Cl2 Cr1 F4 La1 in I4/mmm, +2% biaxial strain in the (001) plane; PBEsol; a-axis lattice constant 6.046 Å; c 10.16 Å; crystal density 3.022 g cm⁻³; mean distance to the closest neighbouring atom 2.080 Å; min. Cl–1NN distance 2.313 Å; longest Cl bond length in the first coordination shell 2.313 Å